Calculated properties

HSE06 ΔSCF on r2SCAN+rVV10 geometries predicts that a C atom (in CH3O; bonded to 3 H and O) of reacted MeOH (split into CH3O (on Hf) and H (on O)) on pristine (001) facet of m-HfO₂ (coverage 0.95 per nm²) (remark: not checked against measurements; the surface is metastable, as it has a lower form; other products may be lower) has a C 1s binding energy shift relative to C bonded to 3 H and O in gas-phase methanol of -0.73 eV.